Calculated properties

r²SCAN on HSE06 geometries run on α-quartz silica (P3_221), C on the O site neighboring Mg on the Si site (CO–MgSi), charge -1, spin 1/2, about C1 symmetry, nucleus: O with 2 Si at 1.61 to 1.63 Å, 2.88 Å from the atom with the most spin (remark: in a test radical the isotropic part was over 25% off the all-electron value) finished: isotropic hyperfine parameter a for ¹⁷O = -4.55 MHz, electron–nuclear dipolar coupling constant T for ¹⁷O (A∥ = A_iso + 2T) = -2.28 MHz
r²SCAN on HSE06 geometries run on monoclinic hafnium oxide (P2_1/c), S on the O site (SO), charge +1, spin 1/2, on the O site with 3 Hf at a mean 2.08 Å, about C1 symmetry, nucleus: O with 4 Hf at 2.16 to 2.28 Å, 2.82 Å from the atom with the most spin (remark: this charge is never the stable one; in a test radical the isotropic part was over 25% off the all-electron value) finished: isotropic hyperfine parameter a for ¹⁷O = -20.7 MHz, electron–nuclear dipolar coupling constant T for ¹⁷O (A∥ = A_iso + 2T) = -8.51 MHz
PBEsol on HSE06 geometries run on α-alumina (R-3c), C on the O site (CO), charge +1, spin 1/2, about C1 symmetry, nucleus: O with 4 Al at 1.84 to 2.17 Å, 2.51 Å from the atom with the most spin (remark: this charge is never the stable one) finished: isotropic hyperfine parameter a for ¹⁷O = -25.6 MHz, electron–nuclear dipolar coupling constant T for ¹⁷O (A∥ = A_iso + 2T) = -10.2 MHz, ¹⁷O C_Q = 2.03 MHz, Voronoi atomic spin population ρ = 0.065 electrons